{"formula": "Zn3SSeTe", "sg": "Imm2", "case": "(100) surface, 10.1 Å film", "xc": "HSEsol", "conduction band minimum below the vacuum level [eV]": 3.53}
{"formula": "Ti₃Zn₂Ga", "sg": "#12", "case": "Si-for-Ga substitution (Si_Ga), substituted fraction x = 1/6", "xc": "hybrid DFT (HSE06)", "density of states within about 0.4 eV of the Fermi energy [states/eV per atom]": 0.625}
{"formula": "Y₂Ag₂S₂TeSe", "sg": "#1", "xc": "MACE-MPA-0+D3(BJ) (machine-learned potential)", "B0 [GPa]": 60}
{"formula": "MoCrAs₃P", "sg": "#8", "xc": "PET-OMat-S (machine-learned potential)", "cell volume per atom [A^3/atom]": 15.6}
{"formula": "VCo₅", "sg": "#65", "case": "(010) surface, 10.5 Å thick layer", "xc": "vdW-DF-cx", "remark": "doubtful", "net magnetic moment μ [μB per atom]": 0.72}
{"formula": "Zr6FeBi2", "sg": "P31m", "case": "Sb substituting for Bi, 1 in 6", "xc": "DFT (PBEsol)", "energy of substitution [eV]": -0.89}
{"formula": "NaAuI₄O₁₂", "sg": "#1", "case": "W-for-I substitution (W_I) (site 2 of 4), substituted fraction x = 1/8", "xc": "DFT (PBEsol)", "total magnetization of the cell [μ_B]": 1, "maximum spin magnetic moment on a single atom [μ_B]": 0.425}
{"formula": "K₂CdSnS₄", "sg": "#121", "case": "(001) surface, 10.1 Å thick layer", "xc": "r2SCAN+D3(BJ)", "conduction band minimum below the vacuum level [eV]": 5.58}
{"formula": "Zr₃Ti₃Sn₂Si", "sg": "#189", "case": "Sb-for-Sn substitution (Sb_Sn), Sb doping level: 16.7%", "xc": "DFT (r2SCAN)", "density of states within about 0.4 eV of the Fermi energy [states/eV per atom]": 0.531}
{"formula": "ordered Cd₀.₆Hg₀.₄S", "sg": "#44", "xc": "DFT (PBEsol)", "ΔEf [eV per atom]": -0.45}
{"formula": "Zr4AlN3", "sg": "P63/mmc", "case": "S substituting for N (site 1 of 2), 1 in 18", "xc": "MACE-MPA-0 (machine-learned potential)", "energy of substitution [eV]": 1.29}
{"formula": "Cs2PbCrCl6", "sg": "I4/m", "case": "Bi substituting for Pb, 1 in 4", "xc": "hybrid DFT (HSE06)", "remark": "doubtful: it includes the strain energy of another functional's geometry", "energy of substitution [eV]": 1.94}